First-principles data

Formula	Symmetry	Case	Theory	Remark	Anisotropic ¹⁰⁷Ag hyperfine constant b (A$_{∥}$ = a + 2b) [MHz]
wurtzite ZnO	-	complex formed by substitutional lithium on the zinc site and substitutional silver on the zinc site, charge 0, spin 1, about Cs symmetry, nucleus: Ag with 4 O at 2.10 to 2.12 Å, part of the defect and with the most spin	HSE06	transition-metal guests' couplings missed their lab check; the orbital term is left out, and may be large	-8.15
4H-SiC	P6$_{3}$mc	substitutional silver on the silicon site, 4H polytype, charge -2, spin 1/2, on the hexagonal site of Si, about C1 symmetry, nucleus: Ag with 4 C at 2.14 to 2.16 Å, part of the defect, 2.15 Å from the atom with the most spin	DD-PBE0 on HSE06 geometries	transition-metal guests' couplings missed their lab check; the orbital term is left out, and may be large	-19.7
β-Si3N4	P63/m	Ag on Si's site, charge 0, spin 3/2, about Cs symmetry, nucleus: Ag with 4 N at 1.97 to 2.05 Å, part of the defect, 1.97 Å from the atom with the most spin	PBEsol on HSE06 geometries	transition-metal guests' couplings missed their lab check; the orbital term is left out, and may be large	-5.12